We ran HSEsol on BaLaTeS [No. 12] and found that its electronic density of states near the Fermi level (within about 0.4 eV) is 0.363 states/eV per atom and its highest zone-center phonon frequency of the computed cell is 213.8 cm⁻¹.